Calculated properties

compound, space group, case, method, strain along the (112̄0) plane normal [%]
HfNi₂Sb, P6₃/mmc, +1.5% (112̄0) biaxial strain, PBE, -1.486
AlMoCo₆, P6̄m2, -1.6% (112̄0) biaxial strain, PBE, 1.686
VNb₅N₆, P6̄m2, -2% (112̄0) biaxial strain, PBE, 1.321
GaAlN2, P3m1, +0.75% biaxial strain in the (11-20) plane, PBE, -0.424
wurtzite gallium nitride, P6₃mc, -1.2% (112̄0) biaxial strain, PBE, 0.751
MgCd₂ZnO₄, P3m1, -1.5% (112̄0) biaxial strain, PBE, 1.871
ScYAl2O6, P-3m1, +1.6% biaxial strain in the (11-20) plane, PBEsol, -1.470
Mn₂SeTe, P6̄m2, -0.5% (112̄0) biaxial strain, PBE, 0.426